First-principles data

Within r2SCAN, Sr9Sn3O2 in P-3m1 is found to have a density of 4.57 g/cm³, an energy above competing phases of 49 meV/atom and a cohesive energy of 3.58 eV/atom.
BaPd2Sn in #59 was studied in r2SCAN+rVV10, where its density equals 7.64 g/cm³, its energy above competing phases equals -18 meV/atom, its cohesive energy equals 4.37 eV/atom and its states at Fermi level equals 0.63 per eV per atom.
Pt2Se3 in #59 was studied in optB86b-vdW, where its density equals 8.88 g/cm³, its energy above competing phases equals 171 meV/atom and its states at Fermi level equals 0.20 per eV per atom.
Ba3InN in #12 was studied in rev-vdW-DF2, where its density equals 5.15 g/cm³, its energy above competing phases equals -5 meV/atom and its states at Fermi level equals 0.83 per eV per atom.
Lu6WO12 in #148 was studied in r2SCAN, where its density equals 9.76 g/cm³, its energy above competing phases equals -10 meV/atom and its cohesive energy equals 7.18 eV/atom.
CaGeN in #12 was studied in r2SCAN, where its density equals 4.07 g/cm³, its energy above competing phases equals 274 meV/atom and its cohesive energy equals 4.12 eV/atom.
Ca3Al2P4 in #15 was studied in r2SCAN, where its density equals 2.47 g/cm³, its energy above competing phases equals -35 meV/atom and its cohesive energy equals 4.19 eV/atom. Measurements on it find a density of 2.474 g/cm³ (monoclinic, 200 K, calculated from X-ray cell).
Within r2SCAN, Cr2Si in I4/mcm (no spin) is found to have a density of 6.22 g/cm³, a cohesive energy of 3.83 eV/atom and a states at Fermi level of 1.019 per eV per atom.
YSc2Te in #63 was studied in r2SCAN+rVV10, where its density equals 5.02 g/cm³, its energy above competing phases equals 39 meV/atom, its cohesive energy equals 4.57 eV/atom and its states at Fermi level equals 0.77 per eV per atom.
Within r2SCAN, K2SrP4O12 in I-4 is found to have a density of 2.84 g/cm³, an energy above competing phases of -13 meV/atom and a cohesive energy of 5.29 eV/atom. In experiments on K2SrP4O12 (I-4), the density is 2.838 g/cm³ (tetragonal, X-ray diffraction).
Within r2SCAN, triple perovskite LiBa3Os2O9 is found to have a density of 7.60 g/cm³, an energy above competing phases of 15 meV/atom, a cohesive energy of 5.49 eV/atom and a states at Fermi level of 0.30 per eV per atom.
TlCuHfSe3 in #63 was studied in r2SCAN, where its density equals 7.93 g/cm³, its energy above competing phases equals -12 meV/atom and its cohesive energy equals 4.34 eV/atom.
sodium ferrite (NaFeO2) in #122 was studied in r2SCAN+U, where its density equals 3.42 g/cm³ and its energy above competing phases equals 13 meV/atom. In experiments on NaFeO2 (phase not stated), the density is 4.05 g/cm³.
Within r2SCAN, Na5Pd2Tl5 in #166 is found to have a density of 7.82 g/cm³, an energy above competing phases of 29 meV/atom, a cohesive energy of 2.19 eV/atom and a states at Fermi level of 0.37 per eV per atom.
Within r2SCAN+rVV10, Zr5Sn4 in P63/mcm is found to have a density of 7.77 g/cm³, an energy above competing phases of -41 meV/atom, a cohesive energy of 5.56 eV/atom and a states at Fermi level of 0.47 per eV per atom.
Sr3Au2 in #148 was studied in r2SCAN, where its density equals 6.57 g/cm³, its energy above competing phases equals -6 meV/atom, its cohesive energy equals 3.13 eV/atom and its states at Fermi level equals 0.54 per eV per atom.
CoSb2O6 in P-31m was studied in r2SCAN+U, where its density equals 6.32 g/cm³ and its energy above competing phases equals 82 meV/atom.
PaSc in #166 was studied in r2SCAN+rVV10, where its density equals 9.55 g/cm³, its cohesive energy equals 5.40 eV/atom and its states at Fermi level equals 1.84 per eV per atom.
Within r2SCAN, CaCo2O4 in #62 is found to have a density of 5.66 g/cm³, an energy above competing phases of 33 meV/atom and a cohesive energy of 5.16 eV/atom.
Within r2SCAN, Zn2Ge3O8 in P4332 is found to have a density of 5.71 g/cm³, an energy above competing phases of 5 meV/atom and a cohesive energy of 4.65 eV/atom. Measurements on it find a density of 5.72 g/cm³ (ordered spinel, X-ray density).
Within r2SCAN+rVV10, zirconium tungstate (ZrW2O8) in #12 is found to have a density of 6.20 g/cm³, an energy above competing phases of 65 meV/atom and a cohesive energy of 6.79 eV/atom. Experimentally, ZrW2O8 (P213) has a density of 5.08 g/cm³.
Cu2ZnSiSe2S2 in #5 was studied in r2SCAN+rVV10, where its density equals 4.78 g/cm³ and its energy above competing phases equals 8 meV/atom.
Ni2Pa3B2N3 in #139 was studied in r2SCAN, where its density equals 11.73 g/cm³, its energy above competing phases equals 9 meV/atom, its cohesive energy equals 6.76 eV/atom and its states at Fermi level equals 0.46 per eV per atom.
Cs12Rb3Au4 in #229 was studied in r2SCAN, where its density equals 2.78 g/cm³, its energy above competing phases equals 44 meV/atom, its cohesive energy equals 1.39 eV/atom and its states at Fermi level equals 1.34 per eV per atom.
Zr6CN3 in R3 was studied in vdW-DF-cx, where its density equals 6.92 g/cm³, its energy above competing phases equals 77 meV/atom and its states at Fermi level equals 0.64 per eV per atom.
Sc3Sb2Se in P-3m1 was studied in r2SCAN, where its density equals 5.34 g/cm³, its energy above competing phases equals 25 meV/atom, its cohesive energy equals 4.62 eV/atom and its states at Fermi level equals 0.33 per eV per atom.
Cu2MgSiSe2S2 in #5 was studied in r2SCAN, where its density equals 4.13 g/cm³, its energy above competing phases equals 22 meV/atom and its cohesive energy equals 3.88 eV/atom.
Ca2CuZn2P3 in #194 was studied in r2SCAN+rVV10, where its density equals 4.12 g/cm³, its energy above competing phases equals -1 meV/atom and its cohesive energy equals 3.73 eV/atom.
Within r2SCAN, Li2Ni7Ga3 in #69 is found to have a density of 7.89 g/cm³, an energy above competing phases of 6 meV/atom, a cohesive energy of 3.98 eV/atom and a states at Fermi level of 0.40 per eV per atom.
Li2BaMg2Si2 in #166 was studied in rev-vdW-DF2, where its density equals 2.73 g/cm³, its energy above competing phases equals -1 meV/atom and its states at Fermi level equals 0.12 per eV per atom.
Within r2SCAN+rVV10, CuIn5Se4S4 in #111 is found to have a density of 4.93 g/cm³, an energy above competing phases of 38 meV/atom and a cohesive energy of 3.53 eV/atom.
Within r2SCAN, Hf3Co8Cu in #160 is found to have a density of 11.28 g/cm³, an energy above competing phases of 38 meV/atom, a cohesive energy of 5.27 eV/atom and a states at Fermi level of 0.94 per eV per atom.